Computed values

Within HISS, tetragonal Nb2As [I4/mmm, No. 139] is found to have a density of states within about 0.2 eV of the Fermi level of 0.467 states/eV per atom.

cubic ordered InAs0.25P0.75 [Pm-3m, No. 221] was studied in DFT-PBEsol, where its density of states within about 0.2 eV of the Fermi level equals 0.577 states/eV per atom.